First-principles data

Zn2CuPd3 (space group P4/mmm) by DFT-r2SCAN => interband ε2 (0.5 eV) 33, interband ε2 (0.75 eV) 23, interband ε2 (1 eV) 20, interband ε2 (1.25 eV) 19, interband ε2 (1.5 eV) 19, interband ε2 (2 eV) 14